DFT results

When Mg2SeTe (I-42d) (+1.2% biaxial strain in the (001) plane) is calculated with HSE06, the theoretical bandgap energy is 3.13 eV.